[ωB97M-V//r2SCAN+rVV10] C₂H₆ adsorbed on the α-cristobalite SiO₂ (101) surface (4.9 single silanols nm⁻²), molecular adsorption, coverage 0.61 nm⁻² (remark: the same calculation in r2SCAN+rVV10 missed its lab check): adsorbate binding energy Eb (more negative = stronger binding) = -0.26 eV
[rev-vdW-DF2] H/Si(001)-(2×1) (fully covered apart from the reacting sites), band of the bend of GeH bonded to Ge and two Si (the lower in wavenumber of 2 such; one mode per cell) at the reacting site after the step H2O(g) → OH* + H* (at the two atoms of one dimer (bare Ge and bare Ge)), slab model with a cell area of 2.4 nm² (remark: not checked against measurements; the product may have lower forms): IR intensity per cell from the dynamic dipole normal to the surface = 0.7 km/mol
[ωB97M-V//ωB97X-D3(BJ)] gaseous Fe(CO)2(NO), name: dicarbonyl(nitrosyl)iron (remark: spin-contaminated; a ground state's spin is unsure): ΔE_relax (anion, neutral geometry → anion geometry) = -0.34 eV
[PBEsol ΔSCF on r2SCAN+rVV10 geometries] amorphous HfO2 with 6.7 OH per nm², C atom (bonded to H, 2 C and Zr; one of 5 alike) of intact adsorbed ZrCp(NMe2)3, coverage 0.84 per nm² (remark: not checked against measurements; one small patch, and a learned potential made the glass; a bond of the surface opens): core-level C 1s binding-energy shift (relative to C bonded to H, 2 C and Zr in gaseous ZrCp(NMe2)3) = -0.57 eV
[DFT-PBEsol] wurtzite AlN with Mg on 25% of the cation sites and Ta on 12.5% of the cation sites, (0001) film at +1% biaxial strain, one quasi-random Al30Mg12Ta6N48 cell, single domain (remark: not checked against measurements): stiffness matrix element C11 = 277 GPa, stiffness matrix element C12 = 118 GPa, stiffness matrix element C13 = 110 GPa, stiffness matrix element C33 = 180 GPa, stiffness matrix element C44 = 92 GPa
[rev-vdW-DF2 with spin-orbit coupling] 3L WS₂ (AbA/BcB/AbA), stacking listed bottom to top, anions in uppercase (remark: not checked against measurements): difference in mean electrostatic potential at the atomic sites (layer 2 minus layer 1, counted from the bottom) = -50.8 mV, difference in mean electrostatic potential at the atomic sites (layer 3 minus layer 2, counted from the bottom) = 50.8 mV
[r2SCAN ΔSCF on r2SCAN+rVV10 geometries] half-monolayer (2×1) phase of O in triply coordinated sites on Mo(110), N atom (in C8H24N4Ta; bonded to 2 C and Ta; one of 3 alike) of reacted Ta(NMe2)5 (split into C8H24N4Ta (on Mo and O) and C2H6N (on Mo)), adsorbed at an areal density of 0.89/nm² (remark: not checked against measurements; other products may be lower; the hole is probably overscreened in this small cell): N 1s XPS chemical shift vs. the mean for inequivalent N atoms bonded to 2 C and Ta in gas-phase Ta[N(CH3)2]5 (adsorbate-free surface work function added) = 0.67 eV, final-state (screening) part of the N 1s shift (relative to N bonded to 2 C and Ta in gaseous Ta(NMe2)5, the mean over its unlike such atoms, after adding the adsorbate-free surface's work function) = -1.76 eV
[HISS] interstitially incorporated O₂ molecule in amorphous indium-zinc oxide (In:Zn molar ratio of 1:1), vs. gas-phase O₂, Fermi level set to the CB edge, site by a void, relaxed structure for q = 0: triplet O₂, zero metal coordination on each O (remark: a learned potential made the glass; not checked against measurements, and a related check on crystals missed; without dispersion; one site in one model): energy of formation for charge state 0 = 2.81 eV, energy of formation for charge state -1 = 0.02 eV, energy of formation for charge state -2 = -0.30 eV
[ωB97M(2)//PBE0-D3(BJ)] gas-phase reaction Ni(PF3)2 → Ni(PF3) + PF3 (remark: this method missed its lab check): bond dissociation enthalpy (BDE) at 298 K = 178.0 kJ mol⁻¹
[PBEsol + Boltzmann transport with a constant mean free path] Na5Sn2 in R-3m, r2SCAN structure (remark: not checked against measurements): orbital contribution to the transverse MR ratio (3-axis avg., B·λ = 100 T·nm) = 0.57 %, orbital contribution to the transverse MR ratio (3-axis avg., B·λ = 1000 T·nm) = 25 %, orbital Δρ/ρ (B ∥ I, three-axis average, Bℓ = 100 T nm) = 0.29 %, orbital Δρ/ρ (B ∥ I, three-axis average, Bℓ = 1000 T nm) = 15 %
[LAK on r2SCAN geometries] amorphous indium zinc oxide with an atomic In:Zn ratio of 1:3, O atom (bonded to 2 In and 2 Zn at 2.05 to 2.24 Å), no defects, quench #3 (remark: such values missed their lab check; a learned potential made the glass): ¹⁷O QCC (C_Q) = 2.81 MHz
[r2SCAN+rVV10] carbon-bridged OSG (SiCOH) with bridging CH₂:O = 1:3 (model Si₃₂C₁₆O₄₈H₃₂), reaction Si-C + H2O → Si-OH + H-C of one molecule with one Si-C bond, at one 1.86 Å bond picked for a low transition state, with the attacked Si bonded to 3 O and 1 C, and the leaving C to 2 H and 2 Si at angles of 110°, 110° and 112° to the bond, before the molecule comes (remark: the glass is a bond-switching model): net Bader charge of the silicon atom under attack = 3.14 e, Bader charge of the leaving carbon = -1.50 e
[r2SCAN-D4//PBE0-D3(BJ)] the gas-phase reaction AsCl3 → AsCl2 + Cl: bond dissociation enthalpy (BDE) at 298 K = 309.4 kJ mol⁻¹
[RPBE on rescaled r2SCAN geometries (VASP)] cubic Ru in Fm3̄m, #225, Pt_Ru at the (111) intrinsic stacking fault (remark: not checked against measurements): E_seg at the site nearest the fault plane, negative for binding = 0.413 eV, segregation energy at the lowest-energy site near the fault (negative = bound) = -0.027 eV
[HSE06 on r2SCAN geometries] glassy InGaZnO₄, O atom (bonded to 1 In, 1 Ga and 1 Zn; to 1 In, 2 Ga and 1 Zn without the defect; 2.70 Å from the defect) at interstitial H (charge -1; as H on metal; nearest metals Ga at 1.6 Å, Zn at 1.7 Å, In at 2.9 Å, Zn at 3.0 Å and Zn at 3.5 Å) (remark: such values missed their lab check; a learned potential made the glass; usually not the lowest form at this charge; includes a lasting rearrangement of the glass): ¹⁷O QCC (C_Q) = 4.18 MHz
[DFT-r2SCAN] rock-salt ZrC: lattice parameter a = 4.712 Å; vs experimental value: a = 4.68 Å (fcc, pyrolytic deposit)